Formula; Symmetry; Method; Calculated band gap [eV]
AsTaO4; Cmmm; HSE06@PBE; 1.85